Simulation summary

Formula, Symmetry, System, Method, Remark, Result
an O vacancy near the interface of amorphous Hf0.5Zr0.5O2 on amorphous SiO2, -, "3.1 Å into the amorphous SiO2 from interface 1, at a site bonded to 2 Si", HSE06, one site in one model; not converged with the cell's size; this method missed its lab check; includes rebonding, "total mass-weighted displacement, +2/0 17.3 amu^½ Å"
α-Al2O3, "R-3c, rhombohedral", "Ag-for-Al substitution (Ag_Al), q = -2, Ag relaxed off-site, no electron–phonon scattering, defect density 1e20 cm⁻³", HSE06 (partly with r²SCAN force constants) + T-matrix and Boltzmann transport, the same calculation in r2SCAN missed its lab check on dopants that give free carriers, mean rate of pure mass-difference scattering of phonons by defects at 2 THz 0.88 ns⁻¹; mean rate of pure mass-difference scattering of phonons by defects at 3 THz 7.3 ns⁻¹; mean rate of pure mass-difference scattering of phonons by defects at 4 THz 58 ns⁻¹; mean rate of pure mass-difference scattering of phonons by defects at 6 THz 170 ns⁻¹; mean rate of pure mass-difference scattering of phonons by defects at 8 THz 78 ns⁻¹; mean rate of pure mass-difference scattering of phonons by defects at 12 THz 41 ns⁻¹
wurtzite GaN, -, "Cr-for-Ga substitution (Cr_Ga), charge +1, spin 1, about C3v symmetry, nucleus: Ga with 4 N at 1.94 to 1.99 Å, 3.2 Å from the atom with the most spin, mean of 3 alike", PBEsol on HSE06 geometries, -, e²qQ/h for ⁶⁹Ga 13.7 MHz; N↑ − N↓ in the atom's Voronoi cell 0.008 electrons
low-density amorphous structure of InGaZnO4 at 4.75 grams per cubic centimetre, -, "O atom (bonded to 2 Ga and 1 Zn at 1.83 to 1.99 Å) (the higher in coupling of 2 such), undefected host, quenched structure no. 4", r2SCAN, such values missed their lab check; a learned potential made the glass, ¹⁷O quadrupolar coupling constant C_Q 5.17 MHz; asymmetry η_Q of the quadrupole coupling tensor 0.82
a-In–Ga–Zn–O with cation ratio In:Ga:Zn = 1:1:4, -, "Ga atom (bonded to 4 O; 3.81 Å from the defect) (the higher in coupling of 2 such) at interstitial H (charge -1; as H on metal; nearest metals Zn at 1.6 Å, Zn at 1.7 Å, Zn at 2.9 Å, Ga at 3.2 Å and In at 3.5 Å)", HSE06 on r²SCAN geometries, such values missed their lab check; a learned potential made the glass; usually not the lowest form at this charge; includes a lasting rearrangement of the glass, ⁷¹Ga quadrupole coupling constant (C_Q) 13.2 MHz
β-Si3N4, "P63/m, hexagonal", "interstitial Ti atom (Ti_i), defect charge +1, electron spin 3/2, point symmetry ~S6", DD-PBE0 on HSE06 geometries, -, spin population summed over all N atoms 0.38 electrons; spin population summed over all Si atoms 0.24 electrons; spin population summed over all Ti atoms 2.38 electrons
HfO2 with the monoclinic P21/c crystal structure, -, "polar-phase (111) in-plane lattice, ε_∥ = 0%, this phase in its lowest-energy epitaxial orientation", r²SCAN+rVV10, not checked against measurements; the monoclinic phase is strongly distorted, energy relative to the polar orthorhombic Pca2_1 film 47.1 meV per formula unit
CoI(CO)⁺ + CO + 2e⁻ channel in electron ionization of gas-phase CoI(CO)2, -, -, CCSD(T)//ωB97X-D3(BJ), not checked against measurements; a large triples correction; a ground state's spin is unsure, thermodynamic threshold energy at 0 K 9.58 eV
dissociation of SiClI2* into SiClI* and I* on Si-terminated hexagonal MoSi2(10-11), -, -, harmonic transition-state theory on r²SCAN+rVV10//rev-vdW-DF2, the same calculation in rev-vdW-DF2 missed its lab check on barriers; the surface itself rearranges, "log10 of the forward rate coefficient in s⁻¹ at 200 °C 11.6; log10 of the forward rate coefficient in s⁻¹ at 300 °C 11.8; log10 of the forward rate coefficient in s⁻¹ at 400 °C 12.0; log10 of the reverse rate constant in s⁻¹ at 300 °C, per site at unit coverages 3.1"
In-doped zinc-blende Al0.67Sc0.33N (2.08% of cations replaced), -, "0 GPa, Al31Sc16InN48 quasirandom supercell, single configuration", HSE06 on r²SCAN+rVV10 geometries, not checked against measurements, ΔE vs. wurtzite (B4) 103.4 meV per formula unit
EI fragmentation FeBr2(CO) + e⁻ → [CO]⁺ + FeBr2 + 2e⁻ (gas phase), -, -, ωB97M-V//ωB97X-D3(BJ), not checked against measurements, thermodynamic threshold energy at 0 K 14.71 eV
clean Si(001)-(2×1) with one subsurface Sb atom just below the reaction site, -, "reaction Si2H6(g) → Si2H5* + H* (dissociative adsorption) at the two atoms of one dimer (bare Si and bare Si), periodic surface cell, 2.36 nm²", rev-vdW-DF2//r²SCAN+rVV10, r2SCAN+rVV10 missed its lab check on barriers; its electronic state is in doubt, "barrier height referenced to the adsorbed state 0.40 eV; saddle-point energy relative to the separated reactants -0.18 eV; ΔE‡_rev 1.90 eV; overall reaction barrier, maximum energy rise from any state to a subsequent state 0.40 eV"
"clean Si0.75Ge0.25(001)-2×1, strained to the lattice of Si (−1.0%)", -, "reaction SiH2Cl2(g) → SiHCl2* + H* (dissociative adsorption) at the two atoms of one dimer (bare Si and bare Si), 2.36 nm² cell", transition-state theory on RPBE//r²SCAN+rVV10, r2SCAN+rVV10 missed its lab check on barriers; one random arrangement of the alloy, "log₁₀ of the rate of crossing the barrier from the gas, per free site, in s⁻¹, at p = 1 Torr and T = 400 °C -3.4; log₁₀ of the rate of crossing the barrier from the gas, per free site, in s⁻¹, at p = 1 Torr and T = 600 °C -2.2; log₁₀ of the rate of crossing the barrier from the gas, per free site, in s⁻¹, at p = 1 Torr and T = 800 °C -1.4; log₁₀ of the rate of crossing the barrier from the gas, per free site, in s⁻¹, at p = 1 Torr and T = 1000 °C -0.9"
cubic Sc2O3, Ia-3, "Si on Sc's site, on the 24d site with 6 O neighbours at a mean 2.12 Å", r²SCAN with HSE06 band edges, the host's gap may be too narrow; this method missed its lab check, E(+/-) - E_VBM 4.95 eV; E_CBM - E(+/-) 0.75 eV
non-polar orthorhombic (Pbcn) Hf0.75Zr0.25O2 with uncompensated vacancies on 3.12% of the O sites, -, "0 GPa, Hf24Zr8O62 quasirandom supercell, single configuration", r2SCAN, not checked against measurements, energy relative to the polar orthorhombic Pca2_1 phase 65.4 meV per formula unit
gas-phase reaction LaCp2(SiH3) → LaCp2 + SiH3, -, -, a collision-limit estimate on ωB97M(2)//PBE0-D3(BJ), not checked against measurements, "maximum possible log10 k∞ at 200 °C, k∞ in s⁻¹ -10.8; maximum possible log10 k∞ at 300 °C, k∞ in s⁻¹ -6.0; maximum possible log10 k∞ at 400 °C, k∞ in s⁻¹ -2.6"
"t-Hf0.5Zr0.5O2 (112) slab in vacuum (P42/nmc, 8 cation layers)", -, "cations ordered in alternating Hf and Zr planes, 3 H2O added to each face of the 37 Å² surface cell, Miller indices for a 3.6 × 3.6 × 5.2 Å cell", r²SCAN+rVV10, not checked against measurements; it may have no barrier to the lower form; only metastable, "relative change in interlayer spacing from the bulk value for cation layers 1 and 2 (layer 1 at the surface, mean of the two faces) -7.0 %; relative change in interlayer spacing from the bulk value for cation layers 2 and 3 (layer 1 at the surface, mean of the two faces) 7.5 %; relative change in interlayer spacing from the bulk value for cation layers 3 and 4 (layer 1 at the surface, mean of the two faces) -1.4 %; relative change in interlayer spacing from the bulk value for cation layers 4 and 5 (layer 1 at the surface, mean of the two faces) 3.1 %"
amorphous gallium zinc oxide with an atomic Ga:Zn ratio of 5:1, -, "O atom (bonded to 2 Ga and 1 Zn; 3.28 Å from the defect) at an O vacancy holding one H (charge -1; as H on metal; the missing O was bonded to 2 Ga and 1 Zn; nearest metals Ga at 1.2 Å, Ga at 1.8 Å, Zn at 2.5 Å, Ga at 3.3 Å and Ga at 3.3 Å)", r2SCAN, "not checked against measurements; a learned potential made the glass; metals trap two of the electrons, and in HSE06 such forms are almost never as stable as charge +1; without the cell's charged background, about 0.2 eV higher per unit of positive charge; with the core hole its sign may differ", O 1s XPS binding energy shift (initial-state approximation) referenced to the mean of all O sites in the defect-free film 0.17 eV; initial-state O 1s core-level binding energy shift relative to the same atom in the defect-free structure -0.03 eV
surface reaction AlI* + H* = Al* + HI* on the Al/Rh-terminated (110) facet of RhAl, -, -, harmonic transition-state theory on rev-vdW-DF2, "this method missed its lab check on barriers; probably too high; only an estimate, as no saddle converged", "log10 of the site-normalized forward rate constant in s⁻¹ at unit coverages, 200 °C -11.1; log10 of the site-normalized forward rate constant in s⁻¹ at unit coverages, 300 °C -6.6; log10 of the site-normalized forward rate constant in s⁻¹ at unit coverages, 400 °C -3.5; log10 of the reverse rate constant in s⁻¹ at 300 °C, per site at unit coverages 9.1"
otherwise clean Si0.25Ge0.75(001)-(2×1) strained to the Si lattice constant (−3.0%), -, "reaction Cl* + H* → HCl(g) (recombinative desorption) at the two atoms of one dimer (Si-Cl and Si-H), periodic surface cell, 2.36 nm²", RPBE//r²SCAN+rVV10, not checked against measurements; one random arrangement of the alloy, "ΔE_rxn (separated products) 2.18 eV; E_rxn, adsorbed final state, no desorption 2.15 eV; E_des of the gaseous product 0.03 eV"
gaseous CoOI2, -, name: diiodooxocobalt, CCSD(T)//ωB97X-D3(BJ), "not checked against measurements; a ground state's spin is unsure; not a one-electron transition, so may not be a spectrum's first strong band; probably a little low, as the bonds to iodine come out too short", vertical EA 3.63 eV
an O vacancy near the interface of SiO2 on Si3N4, -, 0.2 Å into the amorphous Si3N4 from interface 1, HISS, one site in one model; the glass itself may hold the carrier; the defect moves or rebonds away from this site; the same calculation in HSE06 missed its lab check, "trap energy E_T − E_V for the +2/0 transition, with respect to the a-Si3N4 valence band 0.16 eV"
Si–O bond cleavage in Si(OH)2F-OSiH3 (a cluster model of SiO2) by OH⁻ in aqueous solution, -, "extra explicit waters: 3, etchant: 1 M, mechanism: associative", ωB97M-V/C-PCM//B3LYP-D4, this method missed its lab check, "Gibbs free energy of the reactant complex relative to the separated reactants at 25 °C -29.2 kJ/mol; G_rel of the 1st TS (Si–O formation with 2-fold H transfer, 25 °C, separated reactants as reference) 17.1 kJ/mol; free energy of the adduct intermediate relative to the isolated reactants at 25 °C -31.6 kJ/mol; Gibbs free energy of TS2 (Si–O bond cleavage) relative to the separated reactants at 25 °C 1.8 kJ/mol; Gibbs free energy of the product complex relative to the separated reactants at 25 °C -30.6 kJ/mol"
rutile SnO2, P42/mnm, "W on Sn's site, charge +2, no free-carrier scattering, 1e20 defects/cm³, averaged over directions", r²SCAN + T-matrix and Boltzmann transport, this method missed its lab check on dopants that give free carriers; the defect's scattering is probably a little low; the change in the bonds probably reaches beyond the atoms calculated, lattice thermal conductivity (LTC) at T = 200 K 47.4 W/(m K); lattice thermal conductivity (LTC) at T = 400 K 24.9 W/(m K); lattice thermal conductivity (LTC) at T = 600 K 17.1 W/(m K)
Cu at the Σ13(510)[001] symmetric tilt GB in bcc Mo, -, "interstitial occupancy, solute areal density of 3.95×10¹⁴ cm⁻²", PBEsol + Landauer transport, the same calculation in r2SCAN missed its lab check on pure metals' clean boundaries; may not be converged, "ΔRA relative to the clean boundary 0.124 fΩ m²; area-normalized resistance 0.684 fΩ m²; ⟨R⟩, average electron reflection probability 46.5 %; Landauer–Büttiker conductance per unit area 0.6803 ×10¹⁵ S/m²"
reaction 2 IrSi(s) + SiH2Cl2(g) → 1/2 Ir4Si5(s) + 1/2 SiCl4(g) + H2(g), -, -, rev-vdW-DF2, not checked against measurements, "ΔE_elec of reaction -0.34 eV; free energy change of the reaction at 200 °C, 1 bar of each gas -0.47 eV; free energy change of the reaction at 300 °C, 1 bar of each gas -0.50 eV; free energy change of the reaction at 400 °C, 1 bar of each gas -0.52 eV"
4H-SiC, P63mc, "interstitial C next to interstitial H, 4H polytype, charge 0, spin 1/2, about Cs symmetry, nucleus: C with 1 C at 1.40 Å and 2 Si at 1.77 to 1.78 Å, part of the defect and with the most spin", r²SCAN on HSE06 geometries, in a test radical the isotropic part was over 25% off the all-electron value, "isotropic ¹³C hyperfine coupling constant 87.7 MHz; dipolar part of the ¹³C hyperfine interaction, (A∥ − A_iso)/2 57.7 MHz"
a shorted capacitor of tetragonal (P4mm) PbZr0.5Ti0.5O3 (001) between Ag(001) electrodes, -, "17 cation planes thick, ending in PbO, ordered alloy, fcc Ag strained to fit the film, single domain, planes counted from the interface that the polarization points away from", r²SCAN+rVV10, not checked against measurements; an interface reacted, local cation–anion polar displacement normal to the interface at cation plane 7 0.47 angstrom; local cation–anion polar displacement normal to the interface at cation plane 8 0.35 angstrom; local cation–anion polar displacement normal to the interface at cation plane 9 0.47 angstrom; local cation–anion polar displacement normal to the interface at cation plane 10 0.35 angstrom; local cation–anion polar displacement normal to the interface at cation plane 11 0.47 angstrom; local cation–anion polar displacement normal to the interface at cation plane 12 0.35 angstrom
Σ59(7-13)[11-2] symmetric tilt GB in fcc Cu, -, -, r2SCAN, -, "largest interstitial void radius, measured to the nearest nucleus 2.11 angstrom"
ScAl3, "Pm-3m, cubic", "freestanding (100) thin film (t = 0.61 nm), 3 atomic layers, Al-terminated on both sides, ordered N adlayer of 6 atoms/nm² on the top surface, T = 300 K, transport along [011]", r2SCAN, not checked against measurements, ballistic conductance divided by width (G_b/W) 2.76 G₀/nm; Sharvin conductance per unit cross section G_Sh/A 0.349 ×10¹⁵ S/m²; ratio of ballistic conductance per cross-sectional area to that of the bulk 0.611; (σ/τ)/(σ/τ)_bulk at equal constant τ 0.380; ballistic conductance normalized to the clean-film value in the same crystallographic direction 0.508
gas-phase reaction Bi(NEtMe)3 + H2O → Bi(NEtMe)2(OH) + HNEtMe, -, -, transition-state theory on ωB97M-V//PBE0-D3(BJ), not checked against measurements; the barrier from the reactants' complex may be much higher, log10 of the pseudo-first-order rate coefficient (s⁻¹) at 200 °C under 100 Pa of the co-reactant 1.7; log10 of the pseudo-first-order rate coefficient (s⁻¹) at 300 °C under 100 Pa of the co-reactant 1.8; log10 of the pseudo-first-order rate coefficient (s⁻¹) at 400 °C under 100 Pa of the co-reactant 1.9
a-In–Ga–Zn–O with cation ratio In:Ga:Zn = 4:2:3, -, "O atom (bonded to 3 In; 3.51 Å from the defect) at interstitial H (charge -1; as a hydroxyl; nearest metals Zn at 2.7 Å, Ga at 2.7 Å, Zn at 2.7 Å, In at 2.8 Å and In at 3.0 Å)", LAK on r²SCAN geometries, "such values missed their lab check; a learned potential made the glass; metals trap two of the electrons, and in HSE06 such forms are almost never as stable as charge +1; includes a lasting rearrangement of the glass", ¹⁷O quadrupolar coupling constant C_Q 5.26 MHz